{"formula": "SrCaTi2F12 (strontium calcium titanium fluoride)", "sg": "#166", "xc": "RPA@r2SCAN", "remark": "doubtful: the cell and its end members may not have kept one structure", "enthalpy of mixing ΔH_mix from the R-3m end members SrTiF6 and CaTiF6 [meV/atom]": -0.100}